When Y5Ge2O12 in C2/m is calculated with DFT-PBEsol, the enthalpy of formation is -2.99 eV/atom.